First-principles data

Q: What does r2SCAN on HSE06 geometries give for B on Ga's site next to interstitial Be in wurtzite GaN (P63mc) (charge +1, spin 1/2, about Cs symmetry, nucleus: Ga with 4 N at 1.93 to 2.04 Å, 3.25 Å from the atom with the most spin, mean of 2 alike) (remark: this charge is never the stable one)?
A: The ⁶⁹Ga quadrupole coupling constant is 17.9 MHz and the spin-up minus spin-down electron count in the atom's Voronoi cell is 0.008 electrons.